Simulation summary

| formula | system | theory | remark | binding energy (positive if bound) relative to 2 separate atoms of interstitial H 6.9 Å into the amorphous HfO2 (Fermi level at mid-gap of Si) [eV] | binding energy (positive if bound) relative to 2 separate atoms of interstitial H 6.9 Å into the amorphous HfO2 (Fermi level at the CBM of Si) [eV] |
|---|---|---|---|---|---|
| O vacancy with added 2 H near the interface of HfO2 on Si(001) | 0.3 Å into the amorphous HfO2 from interface 1, the upper (001) face of Si against HfO2 | r2SCAN meta-GGA | one site in one model; the defect moves or rebonds away from this site; a nearby site is lower; not checked against measurements | 0.47 | 1.23 |